compound; case; method; remark; result
amorphous Sc2O3; one H2 molecule, at one cell's bottleneck, in a ring of 3 Sc and 3 O atoms, centred 1.8 Å from the nearest atom of the undisturbed glass, closest contact H to Sc 1.94 Å; rev-vdW-DF2 on r2SCAN+rVV10 geometries; "not checked against measurements; a learned potential made the glass; for the intact gas, which may also react with the glass"; "activation energy for permeation, from the gas phase to the top of the easiest path through the glass 1.95 eV; diffusion energy barrier ΔE_diff (top of the easiest pathway through the glass, with the lowest-energy site as zero) 1.78 eV"
SiOₓ (amorphous, x = 1.5, cell formula Si44O66); one Ar atom, at one cell's bottleneck, in a ring of 10 Si and 9 O atoms, centred 2.53 Å from the nearest atom of the undisturbed glass, closest contact Ar to O 2.73 Å; r2SCAN+rVV10; "not checked against measurements; the glass is a bond-switching model"; "activation energy for permeation, from the gas phase to the top of the easiest path through the glass 0.28 eV; diffusion energy barrier ΔE_diff (top of the easiest pathway through the glass, with the lowest-energy site as zero) 0.52 eV; ZPE-corrected minus uncorrected permeation barrier 0.02 eV"
amorphous porous organosilicate (SiCOH) with a 2:3 molar ratio of methyl groups to silicon (Si27C18O45H54 structural model); one NO molecule, at one cell's bottleneck, centred 2.6 Å from the nearest atom of the undisturbed glass, closest contact N to H 2.72 Å; r2SCAN+rVV10; "not checked against measurements; the glass is a bond-switching model; the search can miss sites where the gas takes an electron or reacts; the top is approximate, as no saddle converged"; "activation energy for permeation, from the gas phase to the top of the easiest path through the glass -0.13 eV; diffusion energy barrier ΔE_diff (top of the easiest pathway through the glass, with the lowest-energy site as zero) 0.14 eV; ZPE-corrected minus uncorrected permeation barrier 0.01 eV"
GeS2 in the amorphous state; one HF molecule; r2SCAN+rVV10; "not checked against measurements; a learned potential made the glass"; "activation energy for permeation, from the gas phase to the top of the easiest path through the glass (median of 5 cells) -0.11 eV; ZPE-corrected permeation barrier (highest point on the lowest-barrier path through the glass, relative to the free gas, median of 5 cells) -0.06 eV; median percolation barrier for diffusion through 5 glass cells, each measured from its deepest site 0.39 eV; E_diff incl. ZPE (top of easiest path through the glass vs. lowest site, median of 5 cells) 0.38 eV"
GeSe2 in the amorphous state; one CO molecule; r2SCAN on r2SCAN+rVV10 geometries; "not checked against measurements; a learned potential made the glass; in some cells a lower path may be missing, or one of the path's saddles is unconfirmed, so the barrier may be too low, or what the saddle joins is unconfirmed, or the top is approximate, as no saddle converged"; activation energy for permeation, from the gas phase to the top of the easiest path through the glass (median of 5 cells) 0.74 eV
Y2O3 in the amorphous state; one triplet O2 molecule, at one cell's bottleneck, in a ring of 4 Y and 4 O atoms, centred 1.74 Å from the nearest atom of the undisturbed glass, closest contact O to O 2.08 Å; PBE0-D3(BJ) on r2SCAN+rVV10 geometries; "not checked against measurements; a learned potential made the glass; the search can miss sites where the gas takes an electron or reacts; for the intact gas, which may also react with the glass; the gas is partly an ion, which semilocal DFT favours; some of the gas's spin passes to the glass; the barrier is only a lower bound for its path"; "activation energy for permeation, from the gas phase to the top of the easiest path through the glass 2.08 eV; diffusion energy barrier ΔE_diff (top of the easiest pathway through the glass, with the lowest-energy site as zero) 1.56 eV"
Al2SiO5 in the amorphous state; one Kr atom, at one cell's bottleneck, in a ring of 3 Al, 3 Si and 6 O atoms, centred 2.19 Å from the nearest atom of the undisturbed glass, closest contact Kr to O 2.56 Å; r2SCAN+rVV10; "not checked against measurements; a learned potential made the glass; bonds of the glass change"; "activation energy for permeation, from the gas phase to the top of the easiest path through the glass 3.57 eV; ZPE-corrected minus uncorrected permeation barrier 0.03 eV"
amorphous TiSi2O6; one HCl molecule, at one cell's bottleneck, in a ring of 1 Ti, 7 Si and 8 O atoms, centred 1.75 Å from the nearest atom of the undisturbed glass, closest contact H to O 1.73 Å; PBE0-D3(BJ) on r2SCAN+rVV10 geometries; "not checked against measurements; a learned potential made the glass; for the intact gas, which may also react with the glass"; "activation energy for permeation, from the gas phase to the top of the easiest path through the glass 1.31 eV; diffusion energy barrier ΔE_diff (top of the easiest pathway through the glass, with the lowest-energy site as zero) 1.84 eV"
ordinary-density a-SiO2 constructed with a bond-switching algorithm; one Cl2 molecule; r2SCAN+rVV10; "not checked against measurements; the glass is a bond-switching model"; "activation energy for permeation, from the gas phase to the top of the easiest path through the glass (median of 5 cells) 1.53 eV; ZPE-corrected permeation barrier (highest point on the lowest-barrier path through the glass, relative to the free gas, median of 5 cells) 1.57 eV; median percolation barrier for diffusion through 5 glass cells, each measured from its deepest site 1.85 eV; E_diff incl. ZPE (top of easiest path through the glass vs. lowest site, median of 5 cells) 1.88 eV"
MgAl2O4 in the amorphous state; one Ne atom, at one cell's bottleneck, in a ring of 2 Al, 2 Mg and 4 O atoms, centred 1.86 Å from the nearest atom of the undisturbed glass, closest contact Ne to Al 2.13 Å; r2SCAN on r2SCAN+rVV10 geometries; "not checked against measurements; a learned potential made the glass"; "activation energy for permeation, from the gas phase to the top of the easiest path through the glass 2.43 eV; diffusion energy barrier ΔE_diff (top of the easiest pathway through the glass, with the lowest-energy site as zero) 2.28 eV"
CaMgSi2O6 in the amorphous state; one H2 molecule, at one cell's bottleneck, in a ring of 2 Ca, 1 Mg, 4 Si and 7 O atoms, centred 1.47 Å from the nearest atom of the undisturbed glass, closest contact H to O 1.75 Å; rev-vdW-DF2 on r2SCAN+rVV10 geometries; "not checked against measurements; a learned potential made the glass; bonds of the glass change"; "activation energy for permeation, from the gas phase to the top of the easiest path through the glass 1.05 eV; diffusion energy barrier ΔE_diff (top of the easiest pathway through the glass, with the lowest-energy site as zero) 1.22 eV"
amorphous Al3O3N; one Kr atom, at one cell's bottleneck, centred 1.16 Å from the nearest atom of the undisturbed glass, closest contact Kr to Al 2.45 Å; r2SCAN+rVV10; "not checked against measurements; a learned potential made the glass; bonds of the glass change; the gas only turns or shifts at the saddle; a lower path may be missing"; "activation energy for permeation, from the gas phase to the top of the easiest path through the glass 6.50 eV; diffusion energy barrier ΔE_diff (top of the easiest pathway through the glass, with the lowest-energy site as zero) 4.50 eV; ZPE-corrected minus uncorrected permeation barrier 0.02 eV"
organosilicate glass (SiCOH) with one methyl group to each Si (modelled as Si22C22O33H66); one Kr atom, at one cell's bottleneck, centred 1.68 Å from the nearest atom of the undisturbed glass, closest contact Kr to H 2.71 Å; rev-vdW-DF2 on r2SCAN+rVV10 geometries; "not checked against measurements; the glass is a bond-switching model; the gas only turns or shifts at the saddle; the top is approximate, as no saddle converged"; "activation energy for permeation, from the gas phase to the top of the easiest path through the glass 0.46 eV; diffusion energy barrier ΔE_diff (top of the easiest pathway through the glass, with the lowest-energy site as zero) 0.63 eV"
As2Se3 in the amorphous state; one He atom, at one cell's bottleneck, centred 2.15 Å from the nearest atom of the undisturbed glass, closest contact He to Se 2.62 Å; rev-vdW-DF2 on r2SCAN+rVV10 geometries; "not checked against measurements; a learned potential made the glass; the top is approximate, as no saddle converged"; "activation energy for permeation, from the gas phase to the top of the easiest path through the glass 0.48 eV; diffusion energy barrier ΔE_diff (top of the easiest pathway through the glass, with the lowest-energy site as zero) 0.43 eV"